Within DFT (PBEsol), Al randomly substituted for Ti in TiN in Fm-3m (2.9 defects per 100 lattice sites, i.e. 6% of the Ti sublattice) is found to have a typical nearest-neighbor distance d(Al–Al) of 4.45 Å, a typical nearest-neighbor distance from Al to Ti of 2.97 Å, a typical nearest-neighbor distance from Al to N of 2.03 Å, a typical nearest-neighbor distance d(Ti–Ti) of 2.95 Å, a typical nearest-neighbor distance from Ti to N of 2.09 Å and a typical nearest-neighbor distance d(N–N) of 2.96 Å.

gaseous Al(CH3)3 (partial pressure 10 Pa in 100 Pa of N₂) was studied in CCSD(T)//PBE0-D3(BJ) (remark: not checked against measurements), where its log₁₀ of the equilibrium monomer fraction on a formula-unit basis at 100 °C equals 0.0, its log₁₀ of the equilibrium monomer fraction on a formula-unit basis at 200 °C equals 0.0, its log₁₀ of the equilibrium monomer fraction on a formula-unit basis at 300 °C equals 0.0 and its log₁₀ of the equilibrium monomer fraction on a formula-unit basis at 400 °C equals 0.0.

Within r2SCAN+rVV10//rev-vdW-DF2, the reaction cyclo[C(CF3)CHC(CF3)OSiHO]* → SiHOC(CF3)(CHC(CF3)(O))* on Cu(111) (remark: not checked against measurements) is found to have a Δ_rE for separately adsorbed species of 0.85 eV.

Ge on the Al site (Ge(Al)) in CsCl-type RuAl was studied in DFT (PBEsol) (remark: not checked against measurements), where its formation energy change ΔE_form for a -1.5% hydrostatic change in cell volume equals 1 meV, its formation energy change ΔE_form for a +1.5% hydrostatic change in cell volume equals 0 meV, its ΔE_f at -2% biaxial strain in the (001) plane equals 12 meV, its ΔE_f at +2% biaxial strain in the (001) plane equals 12 meV, its change in defect formation energy at -1% strain under uniaxial stress along [100] equals 1 meV and its change in defect formation energy at +1% strain under uniaxial stress along [100] equals 1 meV.

an isolated slab with 6 metal-atom layers built from bulk ferroelectric Pca21 ZrO₂ in the (001) orientation (polar axis [001], 1 HF added to each side of the 27 Å² surface cell, positive and negative refer to the as-cut polarization) was studied in PBEsol on r2SCAN+rVV10 geometries (remark: not checked against measurements; the film left that phase as it relaxed, and what it became depends on the search; sensitive to the arrangement of H), where its E_vac(P+ face) − E_vac(P− face) equals -0.19 eV.

An In atom (bonded to 4 O and 1 H; to 5 O without the defect; 2.15 Å from the defect) at an O vacancy holding one H (charge +1; as H on metal; the missing O was bonded to 1 In and 3 Zn; nearest metals Zn at 1.9 Å, Zn at 2.0 Å, In at 2.4 Å, Zn at 2.8 Å and Zn at 3.1 Å) in indium zinc oxide (amorphous, 1 In per 5 Zn) was studied in LAK on r2SCAN geometries (remark: such values missed their lab check, which had only other elements; a learned potential made the glass), where its C_Q(¹¹⁵In) equals 224 MHz.

The reaction Ga-O + H2 → Ga-H + H-O of one molecule with one Ga-O bond in vitreous InGaZnO₄ (at one 1.86 Å bond picked as typical, with the attacked Ga bonded to 4 O, and the leaving O to 2 Ga, 1 Zn and 1 In at angles of 83°, 98° and 116° to the bond) was studied in r2SCAN on r2SCAN+rVV10 geometries (remark: the same calculation in r2SCAN+rVV10 missed its lab check on reaction energies; a learned potential made the glass; other bonds change too; the search is unsure in glasses with a metal; reducing the cations instead may be far more favourable; the attacked bond doesn't fully break), where its net reaction energy E_rxn (reference: molecule in vacuum and empty glass matrix, negative values favorable) equals 0.73 eV.

Within rev-vdW-DF2, CH₃CHC(ads) on Si-terminated TiSi₂(111), C54 phase (remark: this method missed its lab check) is found to have an energy of formation from CH₄(g) and H₂(g) of 2.77 eV.